Calculated properties

compound; space group; case; theory; remark; result
4H-SiC; P63mc; N on C's site next to Si on C's site, 4H polytype, charge -1, on the C site with 4 Si at 1.89 Å and the C site with 4 Si at 1.88 to 1.90 Å; r2SCAN; "such values missed their lab check; the frozen core may make Si's shifts 10 to 20% too large"; "Si 2p XPS binding energy shift from the pristine host (initial-state approximation, one atom 4.0 Å away from the defect center) -0.48 eV; Si 2p XPS binding energy shift from the pristine host (initial-state approximation, one atom 4.3 Å away from the defect center) -0.29 eV"
HfSiO4; I41/amd; La on Hf's site next to interstitial H, charge 0; r2SCAN; "such values missed their lab check; the frozen core may make Si's shifts 10 to 20% too large"; "Si 2p XPS binding energy shift from the pristine host (initial-state approximation, one atom 2.2 Å away from the defect center) 0.40 eV; Si 2p XPS binding energy shift from the pristine host (initial-state approximation, one atom 2.9 Å away from the defect center) -0.09 eV"
β-Si3N4; P63/m; interstitial Ir, charge -3; r2SCAN; "such values missed their lab check; the frozen core may make Si's shifts 10 to 20% too large"; "Si 2p XPS binding energy shift from the pristine host (initial-state approximation, one atom 2.3 Å away from the defect center) -2.12 eV; initial-state Si 2p core-level binding energy shift relative to the pristine crystal, averaged over 2 atoms at 2.4 Å from the defect center (lower value of 2 inequivalent site types at that distance) -1.67 eV; Si 2p BE shift vs. defect-free bulk in the initial-state approximation (single atom 2.4 Å from the defect centre, higher-valued of 2 environments at this distance) -1.57 eV; Si 2p XPS binding energy shift from the pristine host (initial-state approximation, one atom 3.2 Å away from the defect center) -0.83 eV; Si 2p XPS binding energy shift from the pristine host (initial-state approximation, one atom 3.3 Å away from the defect center) -1.12 eV"
alpha-quartz silica; -; Hf-Li pair (Hf_Si–Li_i), defect charge of +1; r2SCAN; such values missed their lab check; "Si 2p XPS binding energy shift from the pristine host (initial-state approximation, one atom 4.0 Å away from the defect center) 1.18 eV; initial-state Si 2p core-level binding-energy shift relative to the perfect crystal (single atom 4.1 Å from the defect center, lower value of the 2 inequivalent sites at that distance) 0.92 eV; Si 2p BE shift vs. defect-free bulk in the initial-state approximation (single atom 4.1 Å from the defect centre, higher-valued of 2 environments at this distance) 0.98 eV; mean initial-state O 1s binding energy shift of 2 atoms at 5.1 Å from the defect centre, relative to the pristine crystal 0.95 eV"